We ran r²SCAN+U on FeAgO<sub>4</sub> (space group P-1) (at a temperature of 300 K) and found that its frequency below which phonons contribute 50% of κ<sub>L</sub> is 55 cm⁻¹ and its frequency below which phonons contribute 90% of κ<sub>L</sub> is 137 cm⁻¹.
When Mo<sub>3</sub>WTe<sub>2</sub>S<sub>6</sub> (space group P-6m2) (at a temperature of 600 K) is calculated with r²SCAN+rVV10, the frequency below which phonons contribute 50% of κ<sub>L</sub> is 102 cm⁻¹ and the frequency below which phonons contribute 90% of κ<sub>L</sub> is 153 cm⁻¹.